Calculated properties

According to r²SCAN, AgCuPtO4 in C2/m has a total DOS at the Fermi energy calculated with SOC of 0.18 per eV per atom.
At the r²SCAN level, TbBi2O4Cl in P4/mmm shows an average on-site force constant of Tb of 197 N/m, an average on-site force constant of Bi of 220 N/m, an average on-site force constant of O of 160 N/m and an average on-site force constant of Cl of 30 N/m.